First-principles data

Formula & System & Method & Remark & Result \\
\hline
GaN(0001), with OH on three in four of the top Ga atoms and H2O on the rest, after replacing 2.9 OH per nm² by F & 1.05 nm² cell & r2SCAN+rVV10 & from a provisional projection; the polar slab has an unscreened field; the starting surface has a lower form & pre-modification mean ICOHP of the back bonds to N that survive, at surface Ga that becomes bonded to 1 added F -5.60 eV; post-modification mean ICOHP of surviving back bonds to N at surface Ga bonded to 1 added F -5.70 eV \\
NH$_{2}$/NH-terminated a-Si$_{3}$N$_{4}$ with 1.7 HCl/nm² adsorbed (rearranged structure) & 1.16 nm² cell & r2SCAN+rVV10 & a rebuilt layer, which a real surface needn't reach; from a provisional projection; one patch of a glass that a learned potential made & pre-modification mean ICOHP of the back bonds to N that survive, at surface Si that becomes bonded to 1 added Cl -8.21 eV; post-modification mean ICOHP of surviving back bonds to N at surface Si bonded to 1 added Cl -8.34 eV \\
Br-adsorbed TiN(100) (θ = 11.2 Br/nm², initially adsorbate-free surface) & 0.71 nm² cell & r2SCAN+rVV10 & a rebuilt layer, which a real surface needn't reach; from a provisional projection & pre-modification mean ICOHP of the back bonds to N that survive, at surface Ti that becomes bonded to 1 added Br -3.52 eV; post-modification mean ICOHP of surviving back bonds to N at surface Ti bonded to 1 added Br -3.17 eV \\
initially clean cubic TaN(100) with 5.2 nm⁻² of N replaced, each by 3 F & 0.77 nm² cell & r2SCAN+rVV10 & a rebuilt layer, which a real surface needn't reach; from a provisional projection; r2SCAN+rVV10's magnetism here may be an artefact; the slab may be too thin; the starting surface has a lower form & pre-modification mean ICOHP of the back bonds to N that survive, at surface Ta that becomes bonded to 1 added F -3.87 eV; post-modification mean ICOHP of surviving back bonds to N at surface Ta bonded to 1 added F -3.88 eV \\